DFT results

| compound | space group | case | method | remark | result | measured |
|---|---|---|---|---|---|---|
| Sn4S3O | - | two-dimensional structure | SevenNet-0 (machine-learned potential) | doubtful: the cell and its end members may not have kept one structure | energy of mixing from SnO and SnS as such sheets 44.58 meV/atom | - |
| (11-20)-oriented ordered CaCl1.5Br0.5 surface | P-6m2 | 4.7 Å thick layer | PET-OMAD-S (machine-learned potential) | - | surface energy 0.1 J/m² | - |
| TiTaC2 | Pmmn | vanadium-on-titanium substitution, substituted fraction x = 1/8 | GGA-PBEsol | - | substitution energy 1.2 eV | - |
| Na3BaSr2P3 | Amm2 | - | PBE0@PBE | - | computed band gap 2.7 eV | - |
| rock-salt TiN | Fm-3m | - | r²SCAN | - | energy of formation -2.0 eV per atom | formation enthalpy = -338 kJ/mol (cubic, 298 K) |
| 3C-SiC | F-43m | (110) surface, 18.6 Å film, hydrogen-capped | DFT-LDA | doubtful: it includes the strain energy of another functional's geometry | surface energy relative to the bulk and H2 molecules -0.176 J/m² | - |
| NiZn | - | (110) film, about 8 Å thick | GGA-PBEsol | - | computed band gap 0.0 eV | - |
| HfSe2 | - | phosphorus-on-selenium substitution (P_Se) in a sheet, biaxial strain ε_∥ = -0.8%, P doping level 7.14% | GGA-PBEsol | - | work function 5.9 eV | - |